Pd₃CuO (space group Pm3̄m) | DFT-PBEsol | lattice constant a: 4.081 Å | density: 9.742 g/cm³ | mean distance to the nearest neighbour: 2.210 Å | mean distance from Pd to its 2 nearest neighbours: 2.041 Å
LiB6C (space group Amm2), Be substituting for Li, 1 in 8 | DFT (r2SCAN) | lattice constant a: 4.706 Å | lattice constant b: 8.922 Å | lattice constant c: 5.630 Å | mean distance from the doped site to its 12 nearest neighbours: 2.343 Å | change in volume per atom: -0.558 %
Hf₂Zr₂SnSe₁₀ (space group P3̄m1) | r2SCAN+D3(BJ) | lattice constant a: 3.777 Å | lattice constant c: 30.99 Å
TiAl3 (space group I4/mmm), V substituting for Ti (site 1 of 2), 12.5% V | DFT (r2SCAN) | lattice constant a: 3.845 Å | lattice constant c: 33.45 Å | mean distance from the doped site to its 12 nearest neighbours: 2.775 Å | change in volume per atom: -0.902 %
2H-CuAlO₂, Fe substitutional on Cu, 1 out of 8 | DFT (r2SCAN) | lattice constant a: 2.842 Å | lattice constant c: 11.33 Å | mean distance from the doped site to its 2 nearest neighbours: 1.873 Å | change in volume per atom: 0.164 %
SrPt₂GaAl (space group I4̄m2), Co substitutional on Pt, 1 out of 10 | DFT (r2SCAN) | lattice constant a: 4.221 Å | lattice constant c: 11.03 Å | mean distance from the doped site to its 5 nearest neighbours: 2.447 Å | change in volume per atom: -1.443 %
LaTa2Fe3 (space group P4/mmm) | DFT (r2SCAN) | lattice constant a: 3.056 Å | lattice constant c: 10.31 Å | density: 11.53 g/cm³ | mean distance to the nearest neighbour: 2.623 Å | shortest distance between two atoms: 2.502 Å
Fe6Co3Pt2Ni (space group P4mm) | DFT-PBEsol | lattice constant a: 2.687 Å | lattice constant c: 19.59 Å
ZnTiF6 (space group R-3) | DFT (r2SCAN) | lattice constant a: 5.147 Å | lattice constant c: 13.52 Å
NbRu₅Si₄ (space group P4/mmm) | DFT (r2SCAN) | lattice constant a: 2.906 Å | lattice constant c: 15.42 Å | density: 9.061 g/cm³ | mean distance to the nearest neighbour: 2.511 Å | shortest distance between two atoms: 2.444 Å
MgZnSeTe (space group R3m), Bi substitutional on Se, 1 out of 16 | DFT (r2SCAN) | lattice constant a: 4.302 Å | lattice constant c: 20.90 Å | mean distance from the doped site to its 4 nearest neighbours: 2.798 Å | change in volume per atom: 1.040 %
Pt2Zn3Sn2 (space group P63/mmc), Al substituting for Zn (9-fold site), 1 in 18 | DFT (r2SCAN) | lattice constant a: 4.333 Å | lattice constant c: 15.63 Å | mean distance from the doped site to its 9 nearest neighbours: 2.711 Å | change in volume per atom: 0.048 %
SrBiFeTiO₆ (space group R3), N substitutional on O (next to 1 Fe and 1 Ti), 1 out of 24 | DFT (r2SCAN) (remark: not the ground state) | lattice constant a: 5.562 Å | lattice constant c: 13.73 Å | mean distance from the doped site to its 2 nearest neighbours: 1.860 Å | change in volume per atom: -0.557 %
Zr₂ZnGa₃ (space group R3̄m) | DFT (r2SCAN) | lattice constant a: 5.257 Å | lattice constant c: 12.64 Å
ordered Ge₀.₄Si₀.₆ (space group I4₁) | DFT (r2SCAN) | lattice constant a: 8.739 Å | lattice constant c: 5.528 Å
RbCl3 (space group R-3m), F substituting for Cl (2-fold site), 8.33% F | DFT (r2SCAN) | lattice constant a: 5.409 Å | lattice constant c: 20.45 Å | mean distance from the doped site to its 2 nearest neighbours: 2.032 Å | change in volume per atom: -1.816 %
Hf₂TiO₆ (space group P4₂/mnm), Zr substitutional on Ti, 1 out of 4 | DFT (r2SCAN) | lattice constant a: 4.780 Å | lattice constant c: 9.476 Å | mean distance from the doped site to its 6 nearest neighbours: 2.084 Å | change in volume per atom: 1.835 %
ordered Cd₀.₈Zn₀.₂Te (space group I4̄), Se substitutional on Te (next to 3 Cd and 1 Zn), 1 out of 15 | DFT (r2SCAN) | lattice constant a: 10.17 Å | lattice constant c: 6.443 Å | mean distance from the doped site to its 4 nearest neighbours: 2.642 Å | change in volume per atom: -1.340 %
Sr₂Ru₃O₈ (space group C2/m) | DFT (r2SCAN) | lattice constant a: 11.68 Å | lattice constant b: 6.354 Å | lattice constant c: 5.162 Å
TaGeSb (space group P4/nmm) | DFT (r2SCAN) | lattice constant a: 3.742 Å | lattice constant c: 8.165 Å | density: 10.90 g/cm³ | mean distance to the nearest neighbour: 2.758 Å | shortest distance between two atoms: 2.646 Å
BaZrAs₂O₈ (space group C2/m), Sn substitutional on As, 1 out of 8 | hybrid DFT (HSE06) | lattice constant a: 8.962 Å | lattice constant b: 5.649 Å | lattice constant c: 7.875 Å | mean distance from the doped site to its 4 nearest neighbours: 1.937 Å | change in volume per atom: 1.952 %
Ru2CuO6 (space group P42/mnm) | DFT (r2SCAN) | lattice constant a: 4.483 Å | lattice constant c: 9.150 Å | density: 6.533 g/cm³ | mean distance to the nearest neighbour: 1.897 Å | shortest distance between two atoms: 1.874 Å
Ga₂AlPAs₂ (space group Imm2) | DFT (r2SCAN) | lattice constant a: 3.962 Å | lattice constant b: 3.964 Å | lattice constant c: 16.76 Å | density: 4.380 g/cm³ | mean distance to the nearest neighbour: 2.415 Å | shortest distance between two atoms: 2.385 Å
SrMo₂Si₂C (space group P4/mmm) | DFT (r2SCAN) | lattice constant a: 4.212 Å | lattice constant c: 5.594 Å
Mg₂ScZrAu₂Ag₂ (space group P4̄m2) | DFT (r2SCAN) | lattice constant a: 4.733 Å | lattice constant c: 6.662 Å
V₄FeGe₃ (space group C2/c) | DFT (r2SCAN) | lattice constant a: 10.62 Å | lattice constant b: 9.490 Å | lattice constant c: 4.775 Å
BiTeO₄ (space group C2), Ge substitutional on Bi (site 3 of 3), 1 out of 4 | DFT-PBEsol | lattice constant a: 12.37 Å | lattice constant b: 5.765 Å | lattice constant c: 10.21 Å | mean distance from the doped site to its 5 nearest neighbours: 1.884 Å | change in volume per atom: -0.795 %
TiTaMoRu (space group F-43m), Hf substituting for Mo, 1 in 8 | DFT (r2SCAN) | lattice constant a: 6.314 Å | mean distance from the doped site to its 8 nearest neighbours: 2.830 Å | change in volume per atom: 1.197 %
ScO₂ (space group C2/m) | DFT-PBEsol | lattice constant a: 6.560 Å | lattice constant b: 3.361 Å | lattice constant c: 5.712 Å | density: 4.080 g/cm³ | mean distance to the nearest neighbour: 1.886 Å | mean distance from Sc to its 7 nearest neighbours: 2.163 Å
ordered Mg₀.₃₇₅Zn₀.₆₂₅O (space group R3m), Y substitutional on Mg (site 3 of 3), 1 out of 9 | DFT (r2SCAN) | lattice constant a: 3.263 Å | lattice constant c: 63.14 Å | mean distance from the doped site to its 4 nearest neighbours: 2.133 Å | change in volume per atom: 2.707 %
Pd₈Zn₂As (space group Immm) | DFT (r2SCAN) | lattice constant a: 4.406 Å | lattice constant b: 5.683 Å | lattice constant c: 13.27 Å | density: 10.57 g/cm³ | mean distance to the nearest neighbour: 2.544 Å | shortest distance between two atoms: 2.402 Å
Ga₂Al₂AsSb₃ (space group Pm) | DFT (r2SCAN) | lattice constant a: 8.550 Å | lattice constant b: 4.272 Å | lattice constant c: 12.05 Å